Calculated properties

α-ZrI2, holes by r²SCAN+SOC (remark: The undoped crystal's own electrons and holes change the coefficient by 10 μV/K or more up to 10¹⁸ per cm³ at 300 K, up to 10²⁰ at 600 K and up to 10²⁰ at 900 K, and the second set's often at heavier doping and lower temperature too. Those values, of which some even have their sign reversed, hang on the gap, and on giving electrons and holes the same relaxation time. r2SCAN usually makes a gap too narrow. HSE06 gives these bands a gap of 0.64 eV) -> Seebeck coefficient S at T = 600 K and doping concentration 1e+18 cm⁻³ -24 μV K⁻¹, Seebeck coefficient S at T = 600 K and doping concentration 1e+19 cm⁻³ 72 μV K⁻¹, Seebeck coefficient S at T = 600 K and doping concentration 1e+20 cm⁻³ 215 μV K⁻¹, Seebeck coefficient S at T = 600 K and doping concentration 1e+21 cm⁻³ 92 μV K⁻¹
R-Nb2O5 (space group No. 12), electrons by HSE06+SOC -> Seebeck coefficient S at T = 600 K and doping concentration 1e+18 cm⁻³ -560 μV K⁻¹, Seebeck coefficient S at T = 600 K and doping concentration 1e+19 cm⁻³ -363 μV K⁻¹, Seebeck coefficient S at T = 600 K and doping concentration 1e+20 cm⁻³ -180 μV K⁻¹, Seebeck coefficient S at T = 600 K and doping concentration 1e+21 cm⁻³ -78 μV K⁻¹